r²SCAN ΔSCF on r²SCAN+rVV10 geometries run on Si(100)-(2×1), with one H on each dimer atom, Ga atom (bonded to H and 3 Cl) of intact adsorbed GaCl3, coverage 0.85 per nm² (remark: its lab check passed, but had no case like this; its calibration, in a metal, may not carry over; at best metastable, as a reacted form is lower) finished: Ga 2p3/2 XPS binding energy referred to the vacuum level of the surface before adsorption and calibrated to a single measured peak = 1123.29 eV